## HgCu₂GeTeS₃ in Cm
r2SCAN results
incompressibility: 67 GPa

## MnCdO₃ in Pnma
r2SCAN+U results
incompressibility: 198 GPa

## La2HfTiO4N2 in P21
r2SCAN results
incompressibility: 184 GPa

## wadeite-type TiTl₂Si₃O₉
r2SCAN results
incompressibility: 83 GPa

## GdBiFe2O6 in Pmc21
r2SCAN results
incompressibility: 182 GPa

## YGe₂Si in Cmcm
r2SCAN+rVV10 results
incompressibility: 86 GPa

## AlGaNiO₄ in Imma
r2SCAN+U+rVV10 results
incompressibility: 223 GPa

## InLaCa₂Te₄ in I4/mmm
r2SCAN results
incompressibility: 38 GPa

## Ga₂ZnTe₂Se₂ in C2
r2SCAN+rVV10 results
incompressibility: 42 GPa

## spinel cadmium indium selenide
r2SCAN+rVV10 results
incompressibility: 63 GPa

## CdAl2O4 in Pnma
r2SCAN results
incompressibility: 219 GPa

## GaMgBiS₄ in P4/nnc
r2SCAN+rVV10 results
incompressibility: 37 GPa

## Al₃CuCo in P3m1
r2SCAN results
incompressibility: 136 GPa

## Ga₄Pd₅O₁₆ in C2/m
r2SCAN results
incompressibility: 64 GPa

## Ba3LaZr2Ti2N8 in Cm
r2SCAN results
incompressibility: 112 GPa

## MgSrO₂ in Pnma
r2SCAN results
incompressibility: 66 GPa